Simulation summary

According to HSE06, HoCsSe2 (R-3m) has a largest local spin magnetic moment μ_spin of 4.006 μB. According to r2SCAN, Ta6AgAu (P4/mmm) (superlattice with a 1 + 1 repeat) has a volume per atom of 17.8 Å³ per atom. At the LDA level, Ga2AlInO4 (R-3m) (superlattice with a 2 + 2 repeat) (remark: doubtful: it includes the strain energy of another functional's geometry) shows a formation enthalpy of -1.90 eV atom⁻¹. At the BEEF-vdW level, FeCoGaGe (P4/mmm) (superlattice with a 2 + 2 repeat) shows a calculated energy gap of 0.00 eV.